First-principles data

DFT (r2SCAN) predicts that Y2PdAu (space group Amm2) has an absorptive part of the interband relative permittivity at 0.5 eV of 55, an absorptive part of the interband relative permittivity at 0.75 eV of 61, an absorptive part of the interband relative permittivity at 1 eV of 35, an absorptive part of the interband relative permittivity at 1.25 eV of 26, an absorptive part of the interband relative permittivity at 1.5 eV of 17 and an absorptive part of the interband relative permittivity at 2 eV of 11.
DFT (r2SCAN) predicts that Sc3ZrPt4 (space group I4/mmm) has an absorptive part of the interband relative permittivity at 3 eV of 3.0 and an absorptive part of the interband relative permittivity at 5 eV of 18.
DFT (r2SCAN) predicts that La₄Mg₃Sn (space group R3̄m) has an absorptive part of the interband relative permittivity at 0.5 eV of 37, an absorptive part of the interband relative permittivity at 0.75 eV of 32, an absorptive part of the interband relative permittivity at 1 eV of 39, an absorptive part of the interband relative permittivity at 1.25 eV of 32, an absorptive part of the interband relative permittivity at 1.5 eV of 26 and an absorptive part of the interband relative permittivity at 2 eV of 18.
DFT (r2SCAN) gives RhGe4 (space group P3121) an absorptive part of the interband relative permittivity at 0.5 eV of 39, an absorptive part of the interband relative permittivity at 0.75 eV of 27, an absorptive part of the interband relative permittivity at 1 eV of 23, an absorptive part of the interband relative permittivity at 1.25 eV of 29, an absorptive part of the interband relative permittivity at 1.5 eV of 39 and an absorptive part of the interband relative permittivity at 2 eV of 37.
DFT (r2SCAN) predicts that La₃Cu₂Ag₂ (space group C2/m) has an absorptive part of the interband relative permittivity at 0.5 eV of 89, an absorptive part of the interband relative permittivity at 0.75 eV of 64, an absorptive part of the interband relative permittivity at 1 eV of 46, an absorptive part of the interband relative permittivity at 1.25 eV of 30, an absorptive part of the interband relative permittivity at 1.5 eV of 22 and an absorptive part of the interband relative permittivity at 2 eV of 9.7.
DFT (r2SCAN) predicts that SrCa₆Mg₅ (space group Cmmm) has an absorptive part of the interband relative permittivity at 0.5 eV of 92, an absorptive part of the interband relative permittivity at 0.75 eV of 42, an absorptive part of the interband relative permittivity at 1 eV of 25, an absorptive part of the interband relative permittivity at 1.25 eV of 14, an absorptive part of the interband relative permittivity at 1.5 eV of 8.3 and an absorptive part of the interband relative permittivity at 2 eV of 6.3.
DFT (r2SCAN) gives Mg₂Ir₅SnSi₂ (space group P4/mbm) an absorptive part of the interband relative permittivity at 3 eV of 11 and an absorptive part of the interband relative permittivity at 5 eV of 7.3.
DFT (r2SCAN) gives ZrTiN₂ (space group R3̄m) an absorptive part of the interband relative permittivity at 0.5 eV of 54, an absorptive part of the interband relative permittivity at 0.75 eV of 13, an absorptive part of the interband relative permittivity at 1 eV of 6.0, an absorptive part of the interband relative permittivity at 1.25 eV of 4.1, an absorptive part of the interband relative permittivity at 1.5 eV of 3.3 and an absorptive part of the interband relative permittivity at 2 eV of 2.1.